{"compound": "Ni3S2", "space_group": "R32", "system": "+1.5% biaxial strain parallel to (0001)", "method": "GGA-PBE", "density of states within about 0.2 eV of the Fermi level [states/eV per atom]": 0.433, "energy relative to the unstrained cell [meV/atom]": 4.964, "mean in-plane stress, positive in tension [GPa]": 3.778}
{"compound": "Sn4Pt", "space_group": "Ccce", "system": "-1.5% uniaxial strain parallel to [001]", "method": "MS2", "density of states within about 0.2 eV of the Fermi level [states/eV per atom]": 0.341}
{"compound": "NbZrN2", "space_group": "P4/mmm", "method": "GGA-PBEsol", "density of states within about 0.2 eV of the Fermi level [states/eV per atom]": 0.443}
{"compound": "NbTe2", "system": "sheet", "method": "LDA", "density of states within about 0.2 eV of the Fermi level [states/eV per atom]": 1.115, "mean in-plane Young's modulus of the sheet [N/m]": 50.15}
{"compound": "HfCoNi2Si4", "space_group": "Pm", "system": "+1% uniaxial strain along [100]", "method": "WC", "density of states within about 0.2 eV of the Fermi level [states/eV per atom]": 0.436}
{"compound": "ordered Co2Hf0.5Zr0.5Si2", "space_group": "Cmmm", "method": "RPBE", "density of states within about 0.2 eV of the Fermi level [states/eV per atom]": 0.565}
{"compound": "VWS3Se", "space_group": "P3m1", "method": "optB88-vdW", "density of states within about 0.2 eV of the Fermi level [states/eV per atom]": 0.386, "spin polarisation near the Fermi level [%]": -37.68, "largest spin moment on one atom [μB]": 0.572}
{"compound": "Zn2AuPtGe2", "space_group": "R3m", "method": "GGA-PBEsol", "density of states within about 0.2 eV of the Fermi level [states/eV per atom]": 0.348}
{"compound": "Hf3C2", "space_group": "P6_3/mmc", "system": "under an applied pressure of 8 GPa", "method": "GGA-PBEsol", "density of states within about 0.2 eV of the Fermi level [states/eV per atom]": 0.220}
{"compound": "Sn3Sb2", "space_group": "Pn-3m", "system": "+2% biaxial strain in the (001) plane, other dimensions held", "method": "GGA-PBE", "remark": "doubtful: the k-mesh, or the interpolation on it, may be too coarse", "density of states within about 0.2 eV of the Fermi level [states/eV per atom]": 0.299}
{"compound": "Pb2CGe", "space_group": "P-4m2", "method": "optB88-vdW", "density of states within about 0.2 eV of the Fermi level [states/eV per atom]": 0.254, "shear modulus (Hill average) [GPa]": 18.52, "Young's modulus (Hill average) [GPa]": 48.95, "elastic constant C11 [GPa]": 69.40, "elastic constant C12 [GPa]": 37.76, "elastic constant C13 [GPa]": 36.00}
{"compound": "SnTaCa2O6", "space_group": "P4/mmm", "method": "GGA-PBE", "density of states within about 0.2 eV of the Fermi level [states/eV per atom]": 0.186}
{"compound": "diamond-cubic Ge", "space_group": "Fd-3m", "method": "PBEsol+SOC", "density of states within about 0.2 eV of the Fermi level [states/eV per atom]": 0.018}
{"compound": "NiAs-type MoN", "space_group": "P6_3/mmc", "system": "-1.2% uniaxial strain parallel to [0001]", "method": "LDA", "density of states within about 0.2 eV of the Fermi level [states/eV per atom]": 0.442, "mean Fermi velocity [10⁵ m/s]": 7.179, "energy relative to the unstrained cell [meV/atom]": 2.906, "uniaxial stress, positive in tension [GPa]": -8.301}
{"compound": "LuIn3", "space_group": "Pm-3m", "method": "GGA-PBEsol", "density of states within about 0.2 eV of the Fermi level [states/eV per atom]": 0.421, "shear modulus (Hill average) [GPa]": 28.71, "Young's modulus (Hill average) [GPa]": 74.85, "elastic constant C11 [GPa]": 98.87, "elastic constant C12 [GPa]": 45.80, "elastic constant C44 [GPa]": 30.26}
{"compound": "InGaSb2", "space_group": "Pmmn", "system": "at 6 GPa", "method": "GGA-PBEsol", "density of states within about 0.2 eV of the Fermi level [states/eV per atom]": 0.420}
{"compound": "In2Se", "space_group": "I4/mmm", "method": "PW91", "density of states within about 0.2 eV of the Fermi level [states/eV per atom]": 0.201, "mean Fermi velocity [10⁵ m/s]": 5.650}
{"compound": "NiSBr", "system": "2D sheet", "method": "GGA-PBE", "density of states within about 0.2 eV of the Fermi level [states/eV per atom]": 0.607}
{"compound": "Fe4HfY", "space_group": "F-43m", "system": "spin polarisation off", "method": "r²SCAN", "density of states within about 0.2 eV of the Fermi level [states/eV per atom]": 1.458}
{"compound": "L10 ZnPt", "space_group": "P4/mmm", "system": "ε_biax = +2% in the (001) plane, all other strains zero", "method": "MS2", "density of states within about 0.2 eV of the Fermi level [states/eV per atom]": 0.229, "mean Fermi velocity [10⁵ m/s]": 10.54}
{"compound": "B2 AlIr", "space_group": "Pm-3m", "method": "LDA (VWN)", "remark": "doubtful", "density of states within about 0.2 eV of the Fermi level [states/eV per atom]": 0.298}
{"compound": "ordered In0.5Ga0.5As", "space_group": "R-3m", "system": "+0.8% biaxial strain parallel to (0001)", "method": "PBE+D4", "density of states within about 0.2 eV of the Fermi level [states/eV per atom]": 0.539, "mean Fermi velocity [10⁵ m/s]": 7.811, "energy relative to the unstrained cell [meV/atom]": 0.585, "mean in-plane stress, positive in tension [GPa]": 0.521}
{"compound": "LiAg", "space_group": "Pm-3m", "system": "on the lattice of LiPt", "method": "GGA-PBE", "density of states within about 0.2 eV of the Fermi level [states/eV per atom]": 0.283, "shear modulus (Hill average) [GPa]": 32.96, "Young's modulus (Hill average) [GPa]": 89.90, "elastic constant C11 [GPa]": 132.8, "elastic constant C12 [GPa]": 98.36, "elastic constant C44 [GPa]": 50.78}
{"compound": "MnPC", "space_group": "Pmm2", "system": "at the lattice parameters of RePC", "method": "revTPSS", "density of states within about 0.2 eV of the Fermi level [states/eV per atom]": 0.330, "spin polarisation near the Fermi level [%]": -38.63, "largest spin moment on one atom [μB]": 3.531}
{"compound": "AlWN2", "space_group": "P3m1", "system": "-1.2% biaxial strain parallel to (0001)", "method": "r²SCAN", "density of states within about 0.2 eV of the Fermi level [states/eV per atom]": 0.641, "mean Fermi velocity [10⁵ m/s]": 2.437, "energy relative to the unstrained cell [meV/atom]": 5.089, "mean in-plane stress, positive in tension [GPa]": -6.250}
{"compound": "Al4C2Si", "space_group": "R3m", "method": "GGA-PBE", "density of states within about 0.2 eV of the Fermi level [states/eV per atom]": 0.407}
{"compound": "AlIn2As3", "space_group": "P-3m1", "method": "GGA-PBEsol", "density of states within about 0.2 eV of the Fermi level [states/eV per atom]": 0.509}
{"compound": "CuTe", "system": "2D sheet, +0.5% in-plane biaxial strain", "method": "GGA-PBEsol", "density of states within about 0.2 eV of the Fermi level [states/eV per atom]": 0.323}
{"compound": "SbIn", "space_group": "C2/m", "method": "r²SCAN", "density of states within about 0.2 eV of the Fermi level [states/eV per atom]": 0.501, "mean Fermi velocity [10⁵ m/s]": 11.98}
{"compound": "TaTiBa2O6", "space_group": "P4/mmm", "system": "+1% biaxial strain parallel to (001)", "method": "GGA-PBE", "density of states within about 0.2 eV of the Fermi level [states/eV per atom]": 0.244, "energy relative to the unstrained cell [meV/atom]": 2.566, "mean in-plane stress, positive in tension [GPa]": 3.307}
{"compound": "Fe2SrP2", "space_group": "I4/mmm", "system": "at the lattice parameters of SrFe2As2", "method": "rSCAN", "density of states within about 0.2 eV of the Fermi level [states/eV per atom]": 0.441}
{"compound": "GaAsS2Se2", "space_group": "Pm", "system": "at the lattice parameters of GaVS2Se2", "method": "PBE+D3(BJ)", "density of states within about 0.2 eV of the Fermi level [states/eV per atom]": 0.470}